{"formula": "N on O's site with added H near the interface of amorphous HfO2 on amorphous In3GaZn2O8", "case": "6.4 Å into the amorphous In3GaZn2O8 from interface 1", "xc": "HISS", "remark": "one site in one model; a metastable level in HSE06; the passivant doesn't stay bonded at the defect; includes a wider rearrangement of the stack; its depth differs with its charge; the same calculation in HSE06 missed its lab check", "(+6/+5) charge transition level above the VBM of amorphous In3GaZn2O8 [eV]": 1.40}